Calculated properties

Calculations on N2 adsorbate on non-crystalline InGaZnO4 with an areal density of 6.9 OH groups per nm² (coverage 0.86 per nm², intact) with r2SCAN+rVV10 (remark: one small patch, and a learned potential made the glass; the surface is metastable, as it has a lower form) yield a d_min(H···N) for O-H···N hydrogen bonds donated by the surface of 2.12 Å and a largest adsorption-induced change in N-N bond length of 0.000 Å.
With PBE0-D3(BJ)//ωB97X-D3(BJ), we obtain for the gas-phase dissociative electron attachment e⁻ + ZnEt2(OMe2) → ZnEt(OMe2)⁻ (as loosely held pieces) + C2H5 (remark: not checked against measurements) a reaction threshold energy from thermochemistry at 0 K of 2.01 eV.
With r²SCAN, we obtain for S on N's site in beta-Si3N4 (P63/m) (charge -3, on the N site with 3 Si at 1.73 to 1.74 Å, atom: N with 3 Si at 1.70 to 1.98 Å, 2.9 Å from the defect) a ground-state q_Bader(N) of -2.27 e and a Bader charge difference Δq of N (defective minus pristine crystal) of 0.04 e.
Calculations on interstitial Ir in monoclinic HfO2 (P21/c) (in its lowest form at each charge) with DD-r2SCAN (remark: the supercell may bias an open shell's anisotropy; not checked against measurements) yield a lowest eigenvalue of the elastic dipole tensor in charge state +2, with the Fermi level at the VBM (positive for lattice expansion) of 4.2 eV, an intermediate principal component of the defect elastic dipole in charge state +2, Fermi energy at the valence-band maximum, positive for a defect that expands the host of 14.9 eV and a highest elastic dipole principal value for the defect with charge +2, Fermi level at the top of the valence band (expansion positive) of 19.7 eV.
Calculations on gaseous Fe(O2CH) (name: (formato)iron) with ωB97M-V//ωB97X-D3(BJ) (remark: a ground state's spin is unsure) yield a ground-state multiplicity of 6.
With GGA-PBEsol, we obtain for polar orthorhombic (Pca21) ZrO2 with Sr on 6.25% of the cation sites and compensating vacancies on 3.12% of the O sites, with the dopants filling adjacent cation planes in turn, normal to the polar phase's c axis (stress-free, Zr30Sr2O62 cell) (remark: not checked against measurements) an arithmetic mean of the Voigt and Reuss bulk moduli of 197 GPa and a Hill average of the shear modulus, μ_H of 85 GPa.
With r²SCAN, we obtain for wurtzite AlN with Zn on 16.7% of the cation sites and Ti on 16.7% of the cation sites ((0001) film at +1% biaxial strain, one quasi-random Al32Zn8Ti8N48 cell) (remark: the same calculation in r2SCAN+rVV10 missed its lab check) an ordinary component of the high-frequency dielectric tensor, E ⊥ c of 5.28 and a high-frequency relative permittivity ε_∞ along c of 5.59.
Calculations on N replacing one Rh atom at a depth of 0.5 Å in Si-terminated RhSi(011) (MnP structure) (axes b < a < c, N relaxes off the site) with rev-vdW-DF2 (remark: this method missed its lab check on pure metals) yield a substitution energy E_sub with NH3 gas minus 3/2 H2 as the N reservoir and solid Rh as the Rh reservoir of 2.68 eV and an energy of segregation from the corresponding site 3.3 Å deep to this site (negative if favorable) of -0.50 eV.
With DD-r2SCAN, we obtain for an O-on-C substitution in 4H-SiC (P6_3mc) (in its lowest form at each charge) (remark: its two charges lie on unlike sites or axes; not checked against measurements) an ε(+1/0) − E_v of 2.51 eV, a linear pressure coefficient of ε(+1/0) − E_VBM of 8 meV/GPa and a pressure dependence of the (+1/0) level depth below E_C, d(E_C − E_T)/dP of -5 meV/GPa.
With vdW-DF2, we obtain for clean NiAl(110) with adsorbed SiBr4 (coverage 1.08 per nm², reacted: split into SiBr3 (on Al and Ni) and Br (on Al and Ni), 1 Br-Si bond opened) (remark: the same calculation in r2SCAN+rVV10 missed its lab check; other products may be lower) a reactive adsorption energy relative to the gas-phase molecule (negative = exothermic) of -1.20 eV.
Calculations on Au on Si's site next to interstitial F in diamond cubic Si (Fd-3m) (net spin 0 μB at charge +2 and 1 μB at charge +1) with HSE06 + one-dimensional multiphonon theory (remark: it has rearranged away from the named sites; such values missed their lab check badly, and real capture can be far faster) yield a hole trapping cross-section at room temperature, direct multiphonon mechanism, trap charge +1 before capture of 2.1e-16 cm², a hole trapping cross-section at 150 K, direct multiphonon mechanism, trap charge +1 before capture of 1.1e-16 cm², a hole trapping cross-section at 450 K, direct multiphonon mechanism, trap charge +1 before capture of 2.5e-16 cm², a direct multiphonon hole capture coefficient at room temperature for the defect in charge state +1 of 3.2e-09 cm³/s and an activation energy of the hole capture cross section near 300 K for charge state +1 of 0.02 eV.
With HSE, we obtain for the oxygen vacancy with adjacent nitrogen substitution (2 N for 2 O) close to the interface of amorphous SiO2 on amorphous InGaZnO4 (model 2) (6.6 Å into the amorphous InGaZnO4 from interface 1) (remark: one site in one model) a net spin magnetic moment in charge state +4 of 0.00 μB.
With transition-state theory on RPBE with PBEsol's prefactor, we obtain for a single Rh adatom at an A step (with a square microfacet), with Sb in every second site of its edge, of Rh(111) (remark: the same calculation in r2SCAN+rVV10 missed its lab check on barriers; the adatom is metastable, as it's lower once it enters or rearranges the surface; the added element's arrangement is assumed) a hopping rate per path along the step edge, at its foot, at 25 °C of 790 s⁻¹, a hopping rate per path along the step edge, at its foot, at 100 °C of 71000 s⁻¹, a hopping rate per path along the step edge, at its foot, at 250 °C of 1.2e+07 s⁻¹ and a hopping rate per path along the step edge, at its foot, at 400 °C of 2.1e+08 s⁻¹.
With r2SCAN + T-matrix and Boltzmann transport, we obtain for a Mn-on-Al substitution in wurtzite AlN (P6_3mc) (charge +2, 2 unpaired electrons, no free-carrier scattering, 1e20 defects/cm³) (remark: this method missed its lab check on dopants that give free carriers; the defect's scattering is probably a little low; leaves out scattering by the defect's spin or reorientation) a mode-averaged phonon-defect scattering rate at ν = 2 THz of 0.28 ns⁻¹, a mode-averaged phonon-defect scattering rate at ν = 3 THz of 1.6 ns⁻¹, a mode-averaged phonon-defect scattering rate at ν = 4 THz of 6.6 ns⁻¹, a mode-averaged phonon-defect scattering rate at ν = 6 THz of 84 ns⁻¹, a mode-averaged phonon-defect scattering rate at ν = 8 THz of 94 ns⁻¹ and a mode-averaged phonon-defect scattering rate at ν = 12 THz of 130 ns⁻¹.
Calculations on wurtzite-type GaN with beryllium substituted on 25% and tin on 25% of the cation sites (stress-free, one quasi-random Ga24Be12Sn12N48 cell, single domain) with r2SCAN+rVV10 (remark: not checked against measurements) yield a C11 of 310 GPa, a C12 of 111 GPa, a C13 of 100 GPa, a C33 of 334 GPa and a C44 of 89 GPa.
Calculations on the aqueous conversion of [Cu(SO4)(H2O)5] (octahedral, doublet, ligand bound by 1 sulfuryl O) to [Cu(SO4)(H2O)4] (square pyramidal, doublet, ligand bound by 1 sulfuryl O) (balanced by liquid water; ligand, in any protonation state: sulfate) with LC-ωPBE-D3(BJ)/SMD//B3LYP-D4 with no outer waters (remark: not checked against measurements) yield a ΔG⦵ at 25 °C of -9.0 kJ/mol.